Calculated properties

| Crystal | Case | Functional | Remark | Hf 4f EB(defective) − EB(pristine) in the initial-state picture for an atom 1.9 Å from the defect centre [eV] | Hf 4f EB(defective) − EB(pristine) in the initial-state picture for an atom 2.1 Å from the defect centre [eV] | Hf 4f EB(defective) − EB(pristine) in the initial-state picture for an atom 2.6 Å from the defect centre [eV] | Hf 4f EB(defective) − EB(pristine) in the initial-state picture for an atom 3.3 Å from the defect centre [eV] | Hf 4f EB(defective) − EB(pristine) in the initial-state picture for an atom 4.8 Å from the defect centre [eV] |
|---|---|---|---|---|---|---|---|---|
| monoclinic HfO2 | fluorine–fluorine complex (F_i–F_O), 0 charge state, on the oxygen site with 3 hafnium neighbors between 2.04 and 2.14 Å | r2SCAN | such values missed their lab check, which had only other elements; the frozen core may make Hf's shifts 10 to 20% too large | 0.41 | 0.59 | 0.24 | 0.08 | 0.17 |